compound	case	functional	remark	scatter (1σ) of the core-level In 3d binding-energy shift (over 15 sites where that is In) [eV]	scatter (1σ) of the core-level Zn 2p binding-energy shift (over 12 sites where that is Zn) [eV]
a-InGaZnO4 (cooling rate 3 K/ps)	metal atom (of those within 4 Å) whose 1s level changes most at an O vacancy (charge +2)	r2SCAN ΔSCF	not checked against measurements; a learned potential made the glass; some sites include a lasting rearrangement of the glass	0.26	0.31